DFT (r2SCAN) run on tetragonal Co2B [I4/mcm, no. 140] finished: net magnetization = 0.90 μB/atom; vs experiment: saturation moment per atom = 0.507 μB (Al2Cu type, bulk magnetic measurements)
GAM run on orthorhombic FeCo7 [Pmmm, no. 47] finished: net magnetization = 1.90 μB/atom
DFT (r2SCAN) run on Pb2FeMoO6 [Fm-3m] finished: net magnetization = 0.40 μB/atom
DFT (r2SCAN) run on tetragonal USb2 [P4/nmm, no. 129], +1.5% uniaxial strain along [110], other dimensions held finished: net magnetization = 0.00 μB/atom
DFT (PBEsol) run on tetragonal Fe5Pt4Ni [P4/mmm, no. 123], +0.75% uniaxial strain along [001] finished: net magnetization = 1.61 μB/atom
optPBE-vdW run on monoclinic V2AlO6 [C2/m, no. 12], on the lattice of V2InO6 finished: net magnetization = 0.11 μB/atom
DFT (r2SCAN) run on monoclinic C16H24I4CuN2 [C2, no. 5] finished: net magnetization = 0.02 μB/atom
MS-PBEl run on tetragonal CoPt3Ni4 [P4/mmm, no. 123] finished: net magnetization = 0.78 μB/atom
DFT (PBEsol) run on cubic Pu4BiP3 [Pm-3m, no. 221] finished: net magnetization = 2.49 μB/atom
HSE03 run on orthorhombic FeAu2In [Pmmm, no. 47] finished: net magnetization = 0.00 μB/atom
r2SCAN+rVV10 run on CdMnGe [P4/nmm], on the lattice of CdMnSi finished: net magnetization = 0.00 μB/atom
PBEsol+SOC run on cubic LaCoO3 [Pm-3m] (remark: doubtful) finished: net magnetization = 0.32 μB/atom; vs experiment: LaCoO3 (phase not stated): saturation moment per atom = 0.14 μB (film, 10 K, epitaxially strained on LSAT(111))
AM05+U run on tetragonal AmOCl [P4/nmm, no. 129], +2.25% uniaxial strain along [110], other dimensions held finished: net magnetization = 2.00 μB/atom
rVV10 run on TiFe2Cd [P4/mmm] (remark: doubtful) finished: net magnetization = 0.49 μB/atom
LDA+U run on cubic U3ReO12 [Im-3m, no. 229], +2.25% biaxial strain in the (110) plane, other dimensions held finished: net magnetization = 0.06 μB/atom
r2SCAN+rVV10 run on trigonal VPt2SSe5 [P3m1, no. 156], spins alternating (10-10) planes finished: net magnetization = 0.00 μB/atom
LAK run on tetragonal Ni5Ag4 [I4/mmm, no. 139], on the lattice of Pd5Ag4 finished: net magnetization = 0.41 μB/atom
rev-vdW-DF2 run on KNiRhCl6 [P-31m] finished: net magnetization = 0.22 μB/atom
DFT (r2SCAN) run on tetragonal VAu4 [I4/m, no. 87], spins up-up-down finished: net magnetization = 0.16 μB/atom; vs experiment: VAu4 (I4/m): saturation moment per atom = 0.2 μB (approximate, one of several experimental values)
PBEsol+SOC run on rhombohedral MnPdS2 [R-3m, no. 166] finished: net magnetization = 0.48 μB/atom
BEEF-vdW run on trigonal Ru2Pt [P-3m1, no. 164], at 20 GPa finished: net magnetization = 0.39 μB/atom
optPBE-vdW run on tetragonal MgRuCo2C [P4/mmm, no. 123], +3% biaxial strain in the (001) plane finished: net magnetization = 0.38 μB/atom
DFT (r2SCAN) run on tetragonal K2CrCl2Br2 [I4/mmm, no. 139] finished: net magnetization = 0.57 μB/atom
hybrid DFT (HSE06) run on hedenbergite (CaFeSi2O6), spins ferromagnetic finished: net magnetization = 0.40 μB/atom
hybrid DFT (HSE06) run on tetragonal BaAg2CuF8 [I-4, no. 82], at 15 GPa finished: net magnetization = 0.08 μB/atom
DFT (PBEsol) run on tetragonal YMn2C2 [I4/mmm, no. 139], spins alternating (110) planes finished: net magnetization = 0.00 μB/atom
rev-vdW-DF2 run on trigonal Ti2VSSe5 [P3m1, no. 156], on the lattice of Hf2VSSe5 finished: net magnetization = 0.12 μB/atom
DFT (r2SCAN) run on rhombohedral MgCrH6 [R-3, no. 148] finished: net magnetization = 0.29 μB/atom
AM05 run on tetragonal UCo5Si3 [P4/mmm, no. 123], +2.25% biaxial strain in the (001) plane finished: net magnetization = 0.62 μB/atom
vdW-DF-C09 run on rhombohedral BiVO3 [R3c, no. 161], on the lattice of BiNiO3 finished: net magnetization = 0.40 μB/atom
DFT (r2SCAN) run on PuO [R-3m], +2.4% uniaxial strain along [1-100], other dimensions held finished: net magnetization = 0.00 μB/atom
OFR2 run on hexagonal MgVN2 [P6_3/mmc, no. 194], on the lattice of MgMoN2 finished: net magnetization = 0.22 μB/atom